Task: estimate the r2SCAN+rVV10//rev-vdW-DF2 result for Me-amd-covered Ni/Si-terminated NiSi(111) (1.54 nm² cell, Me-amd: N,N'-dimethylacetamidinate) (remark: not checked against measurements; the surface itself rearranges; a forced packing, past saturation).
Answer: average formation energy per adsorbate at a coverage of 5.2 nm⁻², relative to gas-phase CH4, NH3 and H2 5.11 eV

Q: What does HSE06 on r2SCAN geometries give for an In atom (with a share of the trapped electrons; neighbours O at 2.06, 2.14 and 2.25 Å; nearest metal Ga at 2.68 Å; 2.27 Å from the defect) at an O vacancy (charge 0; the missing O was bonded to 1 In, 1 Ga and 2 Zn; nearest metals Ga at 1.8 Å, In at 2.3 Å, Zn at 2.5 Å, Zn at 2.5 Å and Zn at 3.2 Å) in glassy InGaZnO4 (remark: such values missed their lab check, which had only other elements; a learned potential made the glass)?
A: The ¹¹⁵In quadrupolar coupling constant C_Q is -446 MHz and the asymmetry parameter of the nuclear quadrupole interaction is 0.45.

Q: What does HSE06-D3(BJ)//r2SCAN+rVV10 give for the reaction O-H* + SiH2I2 → O-SiH2I* + HI (first ligand exchange) on amorphous SiO2 with an areal OH density of 4.1 groups/nm² (1.45 nm² surface cell) (remark: not checked against measurements; one patch of a glass that a learned potential made)?
A: The E_ads before reaction (negative = bound) is -0.96 eV, the E(separated products) − E(separated reactants) is -0.44 eV, the reaction energy for the lowest-energy site found, between separated reactants and separated products is -0.69 eV, the energy of the adsorbed products relative to the separated reactants, before desorption is -0.74 eV and the E_des of the gaseous product is 0.30 eV.

Q: What does DFT-PBEsol give for an oxygen interstitial defect (O_i) in cubic zinc(II) sulfide (ground-state configuration along the migration path) (remark: not checked against measurements)?
A: The relaxation volume in charge state -2 with the Fermi level at the valence band maximum is 9.6 Å3 and the V_rel (q = -2, EF = CBM) is -7.9 Å3.

Task: estimate the DFT (r2SCAN) result for oxygen vacancy with 2 incorporated hydrogen atoms near the interface of amorphous HfO2 on amorphous InGaZn4O7 (in the amorphous HfO2, 1.0 Å away from interface 1) (remark: one site in one model; the defect moves or rebonds away from this site; a lower structure may be missing; a nearby site is lower; a lower state of another sort isn't counted; not checked against measurements).
Answer: E_bind(2 H) referenced to free atoms, positive for binding, q = +2 for both initial and final states 3.76 eV

Q: What does transition-state theory on r2SCAN+rVV10 give for the reaction N-H* + HfCp2Me2 → N-Hf(C5H5)2Me* + CH4 (HfCp2Me2 = bis(cyclopentadienyl)dimethylhafnium) at a full inhibitor layer of acetylacetone (enol) (bound by Hacac + NH2* → C5H7O2* + NH3; 3.4 per nm²) on amorphous Si3N4 with 4.3 NH2 and 4.3 NH per nm² (1.16 nm² cell, gas at 10 Pa) (remark: not checked against measurements; from a constrained structure, not a true saddle; its edge-sharing tetrahedra may be unusually reactive; one patch of a glass that a learned potential made; the final products' energy is unknown; the slab has a lower form; with estimated vibrations)?
A: The base-10 logarithm of the per-site net rate in s⁻¹ at 150 °C, assuming no competing reactions is -90.8, the base-10 logarithm of the per-site net rate in s⁻¹ at 250 °C, assuming no competing reactions is -74.0 and the base-10 logarithm of the per-site net rate in s⁻¹ at 350 °C, assuming no competing reactions is -62.6.

Task: estimate the r2SCAN+rVV10//rev-vdW-DF2 result for MoO(OH)Br2* → MoOBr2* + OH* on Mo(321) (remark: this method puts whole depositions too far uphill; a pose with a barely broken bond is lower).
Answer: reaction energy with each species adsorbed separately -0.58 eV

Task: estimate the PW6B95-D3(BJ)//ωB97X-D3(BJ) result for the product complex of the gas-phase ligand exchange TaF5 + AlH3 → TaHF4 + AlH2F (singlet) (remark: not checked against measurements).
Answer: enthalpy change from the free reactants at 298 K -141.4 kJ mol⁻¹

Q: What does B2GP-PLYP-D3(BJ)//ωB97X-D3(BJ) give for gas-phase Cl⁺ formation via e⁻ + SbCl → Sb + Cl⁺ + 2e⁻ (remark: not checked against measurements)?
A: The thermochemical threshold at 0 K is 15.96 eV.

Q: What does DFT (r2SCAN) give for the migration of a lattice Cu atom into a neighboring V_Cu site in CuAl (space group C2/m, No. 12) (diffusion step of 2.63 Å between Cu sites, from 4i (closest atom Al, 2.38 Å away) to 4i (closest atom Al, 2.49 Å away), displacement -0.15, 0, -0.47 in lattice coordinates, cell setting with β = 125°) (remark: not checked against measurements)?
A: The saddle-point energy relative to the initial state is 1.06 eV and the reverse migration barrier is 0.86 eV.

Task: estimate the ωB97M-V//ωB97X-D3(BJ) result for the gas-phase dissociative ionization e⁻ + InMeCl2 → InMeCl + Cl⁺ + 2 e⁻ (remark: not checked against measurements).
Answer: thermochemical threshold at 0 K 16.96 eV

Q: What does DFT (r2SCAN) give for Cl on the Mo site at the (103)[010] symmetric tilt grain boundary in C11b MoSi2 (A = 0.99 nm² per solute) (remark: not checked against measurements)?
A: The minimum segregation energy over all sites, relative to a substitutional site in bulk MoSi2 (negative if bound) is -0.96 eV.